Computed values

At the MACE-MPA-0 (machine-learned potential) level, a neutral Se-on-Te antisite (site 1 of 3) in Pb6SSe2Te3 (P3m1) (36-atom cell, from the pure elements) shows an energy of formation of -0.26 eV.
According to HSE06, neutral interstitial Cu (Cu_i) in Cs2AgIrCl6 (Fm-3m, no. 225) (30-atom simulation cell, with respect to the elemental phases) (remark: doubtful: it includes the strain energy of another functional's geometry) has an energy of formation of 2.17 eV.
At the vdW-DF3-opt1 level, a neutral Hf vacancy (site 4 of 4) in Hf5ZrTi2N4 (P1) (36-atom cell, from the pure elements) (remark: doubtful: it includes the strain energy of another functional's geometry) shows an energy of formation of 4.21 eV.
At the r2SCAN level, a neutral C vacancy (next to 1 Mo and 3 Si) in W2MoSiC4 (P3m1) (32-atom cell, from the pure elements) shows an energy of formation of 2.04 eV.
At the LDA level, a neutral Te-site vacancy (V_Te) (next to 1 Cd and 3 Mg) in Mg2Cd3Se3Te2 (Cm, no. 8) (30-atom simulation cell, with respect to the elemental phases) (remark: doubtful: it includes the strain energy of another functional's geometry) shows an energy of formation of 3.29 eV.
According to r2SCAN, neutral interstitial N (N_i) in Hf9Re4O3 (P63/mmc, no. 194) (32-atom simulation cell, with respect to the elemental phases) (remark: doubtful: a label or description may not fit the structure that was computed) has an energy of formation of -3.84 eV.
According to r2SCAN, a neutral H-site vacancy (V_H) in AgF2H (R-3m, no. 166) (32-atom simulation cell, with respect to the elemental phases) has an energy of formation of 2.23 eV.
At the r2SCAN level, neutral interstitial O (O_i) in rhabdophane-type LaPO4 (36-atom simulation cell, with respect to the elemental phases) shows an energy of formation of 1.84 eV.
At the vdW-DF2 level, a neutral N-site vacancy (V_N) (site 2 of 3) in In2GaN3 (Cc, no. 9) (36-atom simulation cell, with respect to the elemental phases) (remark: doubtful: it includes the strain energy of another functional's geometry) shows an energy of formation of 1.74 eV.
At the PET-OMat-S+D3(BJ) (machine-learned potential) level, neutral interstitial Hg (Hg_i) in HgSe (Pnma, no. 62) (32-atom simulation cell, Hg-rich chemical potentials) shows an energy of formation of 0.99 eV.
At the SevenNet-0 (machine-learned potential) level, a neutral Ba-site vacancy (V_Ba) in Ba2SrReO6 (C2/m, no. 12) (30-atom simulation cell, with respect to the elemental phases) shows an energy of formation of 2.94 eV.
At the HSE06 level, neutral interstitial La (La_i) in CsLa2CuSe4 (Cmcm, no. 63) (32-atom simulation cell, with respect to the elemental phases) (remark: doubtful: it includes the strain energy of another functional's geometry) shows an energy of formation of 1.83 eV.